First-principles data

vdW-DF-cx run on monoclinic La2Te5 in P21/m, Se dopant on a Te site (Se_Te) (site 5 of 5), 1 out of 20 (remark: doubtful: it includes the strain energy of another functional's geometry) finished: substitutional energy = 0.00 eV
r2SCAN run on tetragonal K2AlH5 in P4/mmm, Pb dopant on an Al site (Pb_Al), 1 out of 4 (remark: doubtful: the moment doesn't fit the electron count, so bands are partly filled on this k-mesh) finished: net spin magnetic moment per cell = 0.852 Bohr magnetons, largest atomic spin magnetic moment = 0.097 Bohr magnetons